Computed values

We ran r2SCAN, with a whole hole on Br6 Cu1 S2 (P-1) and found that its cross-section at the first peak of the S K edge with a whole hole is 0.562 Mb, its first peak of the S K edge with a whole hole is 2471.59 eV, its first inflection of the S K edge with a whole hole is 2471.1 eV and its tallest peak of the S K edge with a whole hole is 2471.6 eV.